First-principles data

Within r2SCAN, Mg₃SrGeN₄ (Cm) is found to have a calculated density of 4.07 g/cm^3, an energy above the convex hull of competing phases of 66 meV/atom and an energy of cohesion of 4.16 eV/atom.

UNaN₂ (R3̄m) was studied in r2SCAN, where its average volume per atom equals 15.1 Å³/atom.

PbLi₂O₂ (P2₁/m) was studied in r2SCAN, where its calculated density equals 6.11 g/cm^3, its energy above the convex hull of competing phases equals 33 meV/atom and its energy of cohesion equals 3.99 eV/atom.

In experiments on FeO (Fm-3m), the formation enthalpy is -271.9 kJ/mol, or -1.409 eV/atom (298 K). FeO (Cmcm) was studied in r2SCAN+U, where its formation energy from the elements equals -1.35 eV/atom.